First-principles data

## Ni5Te8 (P-3m1)
LAK results
density of states within about 0.4 eV of the Fermi energy: 0.558 states/eV per atom

## orthorhombic Al8CuRh2Ta (Cmmm, orthorhombic)
DFT-LDA results
density of states within about 0.4 eV of the Fermi energy: 0.408 states/eV per atom

## trigonal C4Mo3Ta3 (P3m1, trigonal)
GGA-PBE results
density of states within about 0.4 eV of the Fermi energy: 0.479 states/eV per atom

## orthorhombic C5GePb6 (Pmm2, orthorhombic)
SCAN results
density of states within about 0.4 eV of the Fermi energy: 0.114 states/eV per atom